Simulation summary

formula & space group & case & functional & result \\
\hline
PbP₂N₄ & Ama2, No. 40 & - & r2SCAN & formation energy from the elements -0.43 eV per atom \\
Ti₂InN MAX phase & - & - & r2SCAN & logarithmic moment ω_log of the Eliashberg spectral function at the r2SCAN level 27.7 meV; London magnetic penetration depth of the defect-free crystal from r2SCAN 70 nm; coherence length ξ of the defect-free superconductor calculated with the r2SCAN functional 309 nm; Fermi-surface variation of the superconducting energy gap Δ calculated with r2SCAN 118 %; λ⟨ω²⟩ (r2SCAN) 542 meV² \\
gamma′-V₂O₅ & Pnma, No. 62 & temperature: 900, bands: hse06, carriers: electrons, doping: 19 & strained cells' stresses (r2SCAN+rVV10) & longitudinal modulus CL as entered in AMSET 70 GPa \\
(2-1-13) Zr₇NbW surface & R3, No. 146 & - & r2SCAN & surface energy σ 1.75 J/m^2 \\
Th₅Sn₃O & P6₃/mcm, No. 193 & - & r2SCAN & crystallographic density Dx 10.54 g cm⁻³; ΔE vs. competing phases 73 meV per atom; atomisation energy per atom 5.83 eV per atom; DOS at the Fermi level 0.63 per eV per atom \\
Bi₃InTa₄O₁₆ & P1, No. 1 & - & HSE06 & theoretical smallest direct gap 4.33 eV; crystallographic density Dx 9.05 g cm⁻³; ΔE vs. competing phases 33 meV per atom \\
CaLaY₂Te₄ & P4/mmm, No. 123 & - & r2SCAN+rVV10 & intermediate principal plasma energy normalized to the largest 1; total solar absorptance of a smooth, flat surface 54 %; T_vis (daylight, 200 nm thick film) 8 %; −ε′/ε″ (555 nm) 0.00; R(555 nm) 8 %; reflectivity difference ΔR between polarisations at λ = 555 nm 2 points \\
Ge2Te3 & P-31m & - & Boltzmann transport with scattering in proportion to the density of states (r2SCAN's bands fitted to HSE06's, with spin-orbit coupling) & Seebeck coefficient at 600 K and an electron concentration of 10²¹ cm⁻³ with a scattering rate proportional to the density of states -16 μV/K; thermopower at 600 K for hole doping of 10²¹ cm⁻³ in the DOS scattering model 21 μV/K \\